Computed values

r²SCAN+rVV10 gives a (10-10)-oriented surface of NiAs-type CoS (8.6 Å thin film) a calculated electronic band gap of 0.00 eV. HLE16 predicts that a (110)-oriented surface of HfS (I41md) (13.1 Å thin film) (remark: doubtful: the gap is so narrow that the bands may be crossed or inverted) has a calculated electronic band gap of 0.10 eV. HSE06 gives La4Ti2Zn2BiAs3O4 (Fmm2) a calculated electronic band gap of 0.00 eV. HSE06 gives a (11-20) slab of AsAuSn (roughly 8 angstroms thick, using the ordered phase's crystallographic axes, outermost gold atoms replaced by mercury) a calculated electronic band gap of 0.00 eV. GGA-PBEsol gives CoFePd2 (I4/mmm) a calculated electronic band gap of 0.00 eV. HSE06 predicts that a (110) film of RhCo (about 9 Å thick ({100} on the underlying cubic axes), with Ni for the outermost Co) has a calculated electronic band gap of 0.00 eV. HISS predicts that a (110)-oriented surface of CuNbRu (I4mm) (6.8 Å thin film) has a calculated electronic band gap of 0.00 eV. r²SCAN+SOC predicts that the (100) surface of Pd7CuP2 (I4/mmm) (5.8 Å film) has a calculated electronic band gap of 0.00 eV. vdW-DF3-opt2 gives a (100)-oriented surface of Au3Sn4 (C2/m) (3.8 Å thin film) a calculated electronic band gap of 0.00 eV. HSE06 gives LiPd3Sr3 (Cmcm) a calculated electronic band gap of 0.00 eV. HSEsol+SOC gives Pb3S5Zn2 (C2/m) a calculated electronic band gap of 1.10 eV. HSE06 gives Cs2PbCd2Se4 (C2/m) a calculated electronic band gap of 2.24 eV. GGA-PBEsol gives a (101) slab of ordered Ta2Ge0.5Si0.5 (with a thickness of about 8 Å) a calculated electronic band gap of 0.00 eV. HSE06 gives a (100)-oriented surface of As3CuGe2 (Imm2) (4.0 Å thin film) a calculated electronic band gap of 0.97 eV. GGA-PBEsol predicts that a (001)-oriented surface of S3SnSr2 (C2/c) (4.0 Å thin film) has a calculated electronic band gap of 0.87 eV. HSEsol predicts that a (100)-oriented surface of B3Hf2 (Cmcm) (5.2 Å thin film) has a calculated electronic band gap of 0.00 eV.